formula & case & method & remark & interfacial O–Pd contact density (O in the film, Pd in the electrode) [per nm²] & d_min(O_film–Pd_electrode) [Å] & mean contact distance d(O_film–Pd_electrode) [Å] & interfacial Ti–Pd contact density (Ti in the film, Pd in the electrode) [per nm²] & d_min(Ti_film–Pd_electrode) [Å] & mean contact distance d(Ti_film–Pd_electrode) [Å] \\
\hline
a shorted capacitor of tetragonal (P4mm) BaTiO3 (001) between Pd(001) electrodes & 16 cation planes thick, ending in TiO2 below and BaO above, fcc Pd strained to fit the film, abrupt single-domain model, polarized toward the top interface, at the interface that the polarization points away from & r2SCAN+rVV10 & not checked against measurements & 12.7 & 2.12 & 2.12 & 25.4 & 2.98 & 2.98 \\